Computed values

Within r2SCAN with HSE06 band edges, the Mg_Sc defect in orthorhombic Sr2ScGaO5 (at the allowed chemical potentials that minimize its formation energy) (remark: further charges may be stable) is found to have a formation energy with the Fermi level at midgap of -0.24 eV.
BaCaGa [I4mm] was studied in r2SCAN, where its Vzz(Ba) equals -5.47 ×10²¹ V/m², its EFG asymmetry parameter η at the Ba site equals 0.11, its size of the Ba NMR quadrupolar coupling CQ equals 31.2 MHz, its maximum barium nuclear quadrupole resonance (NQR) frequency equals 15.6 MHz and its EFG asymmetry parameter η at the Ca site equals 0.05.
Within r2SCAN + spin-orbit coupling, Sb4SiTe7 [P-3m1] (remark: The undoped crystal's own electrons and holes change the coefficient by 10 μV/K or more up to 10¹⁸ per cm³ at 300 K, up to 10¹⁹ at 600 K and up to 10²⁰ at 900 K, and the second set's often at heavier doping and lower temperature too. Those values hang on the gap, and on giving electrons and holes the same relaxation time. r2SCAN usually makes a gap too narrow. HSE06 gives these bands a gap of 0.08 eV) is found to have a 300 K thermoelectric power (TEP) without doping of 48 uV/K and a 600 K thermoelectric power (TEP) without doping of 82 uV/K.
The Mössbauer hyperfine parameters of 197Au in La3Cu4Au2 [C2/m] was studied in r2SCAN, where its quadrupolar splitting for Au equals 3.17 mm/s, its Vzz(Au) equals 29.8 ×10²¹ V/m² and its EFG asymmetry parameter η at the Au site equals 0.14.
Within r2SCAN+U+rVV10, Tl2Hg2NiCl8 [C2/m] is found to have a Ni 3d-band center vs. VBM (occupied states) of -3.45 eV, a 3p-projected electron count per Cl site in the occupied bands of 5.5 and a Cl 3p-band center vs. VBM (occupied states) of -2.10 eV.
Within r2SCAN, the Mössbauer hyperfine parameters of 193Ir in Rb2LiIrH6 [P-3m1] is found to have a quadrupolar splitting for Ir of 0.03 mm/s, a Vzz(Ir) of 0.168 ×10²¹ V/m² and an EFG asymmetry parameter η at the Ir site of 0.00.
Li4MnPtO6 [C2] was studied in r2SCAN + spin-orbit coupling, where its magnetocrystalline anisotropy energy per unit volume equals 0.019 MJ/m³ and its E_MAE equals 0.013 meV per magnetic atom.
The v_W defect in Ca3WO6 [R-3] (Wyckoff position 3a at (0, 0, 0), chemical potentials most favourable to the defect) was studied in r2SCAN with HSE06 band edges, where its charge-state -2 formation energy (EF at the VB maximum) equals 13.21 eV and its charge-state -4 formation energy (EF at the VB maximum) equals 19.34 eV.
The W_i defect in Ge was studied in HSE06, where its (+/2+) thermodynamic transition level above the valence band edge equals 0.04 eV, its (+/2+) thermodynamic transition level below the conduction band edge equals 0.72 eV, its (0/+) thermodynamic transition level above the valence band edge equals 0.41 eV and its (0/+) thermodynamic transition level below the conduction band edge equals 0.36 eV.
CoPtIrO6 [P-31c] was studied in r2SCAN+U, where its Vzz(Ir) equals 8.83 ×10²¹ V/m² and its EFG asymmetry parameter η at the Ir site equals 0.00.
Within r2SCAN+rVV10 with HSE06 band edges, the P_W defect in tungstenite (WS2) [P63/mmc] (remark: further charges may be stable) is found to have a zero-phonon line energy E_ZPL for capture of an electron by the defect with charge 0 of 1.22 eV, an E_rel (e⁻ capture at q = 0) of 0.02 eV, an Eem (radiative e⁻ capture, initial charge 0) of 1.20 eV and an emission FWHM at 300 K for electron capture in charge state 0 of 0.08 eV.
K2NpI2Cl4 [C2/m] was studied in r2SCAN+rVV10, where its electron DOS effective mass equals 12 m_e, its effective density of states at the conduction band edge at 300 K equals 1e+21 cm⁻³, its E(next same-spin CB) − E(lowest CB) equals 0.07 eV, its valence-band hole effective mass equals 6.3 m_e, its effective hole mass for density of states calculations equals 6.0 m_e and its effective density of states at the valence band edge at 300 K equals 3.7e+20 cm⁻³.
Within r2SCAN + spin-orbit coupling, ScFeRh4Al2 [P4/mmm] is found to have a magnetocrystalline anisotropy energy per unit volume of -0.014 MJ/m³ and an E_MAE of -0.0099 meV per magnetic atom.
Within r2SCAN, Sc5Ni2Bi [I4/mcm] is found to have a 6p-projected electron count per Bi site in the occupied bands of 4.1 and a bismuth 6p band centre (filled states only, Fermi level at zero) of -3.24 eV.
Within r2SCAN with HSE06 band edges, the S_O defect in beta-B2O3 [Cmc21] (Wyckoff position 4a (0, 0.25, 0.93)) is found to have a N_unpaired (q = +2) of 2.
Cs3GdV2O8 [P-3m1] was studied in r2SCAN + spin-orbit coupling, where its orbital magnetic moment of gadolinium with spins along c equals 0.016 Bohr magnetons and its mL(Gd) with spins along the a direction equals 0.016 Bohr magnetons.